Calculated properties

r²SCAN+rVV10 run on bare Si(001)-2×1 surface, reaction AsH3(g) → AsH2* + H* (dissociative adsorption) at facing atoms of two dimer rows (bare Si and bare Si), surface supercell of 2.36 nm² (remark: a state with two lone dangling bonds may have a lower, spin-polarized form) finished: product-state bond length of the newly formed As–Si bond = 2.38 Å, product-state bond length of the newly formed H–Si bond = 1.49 Å
r²SCAN+rVV10 run on bare Si(001)-2×1 surface, reaction AsH3(g) → AsH2* + H* (dissociative adsorption; AsH2 goes to the Si atom and H to the Ge atom) at the two atoms of one dimer (bare Si and bare Ge), surface supercell of 2.36 nm² finished: product-state bond length of the newly formed As–Si bond = 2.38 Å, product-state bond length of the newly formed H–Ge bond = 1.53 Å
r²SCAN+rVV10 run on clean Si(001)-2x1, one subsurface As just under the site, reaction AsH3(g) → AsH2* + H* (dissociative adsorption) at the two atoms of one dimer (bare Si and bare Si), surface supercell of 2.36 nm² finished: product-state bond length of the newly formed As–Si bond = 2.38 Å, product-state bond length of the newly formed H–Si bond = 1.49 Å